Computed values

Formula; Method; Mean phonon frequency (Ce) [cm-1]; Mean phonon frequency (Nb) [cm-1]; Mean phonon frequency (O) [cm-1]
monoclinic NbCeO4; r2SCAN+U; 133; 260; 412